Formula  Space group  Method  Plasma frequency ωp [eV]  r.m.s. Fermi speed [×10⁵ m/s]  Resistivity–mean free path product (ρλ) [×10⁻¹⁶ Ω m²]  Plasma frequency along the direction where it is lowest [eV]  Largest principal plasma frequency [eV]  Resistivity × MFP along the best axis [×10⁻¹⁶ Ω m²]
orthorhombic YZrZn4  Pmmm, #47  r²SCAN  4.21  4.28  12.8  3.58  5.03  9.04